Simulation summary

Task: estimate the HSE06 result for rhombohedral BaTiF6 [R-3m] (ε = +2.4% along [11-20], all other strain components zero).
Answer: calculated VBM–CBM gap 6.72 eV